Calculated properties

Within DFT-r2SCAN, NaDyS2 (R-3m, #166) is found to have a V/N of 22.6 A^3/atom.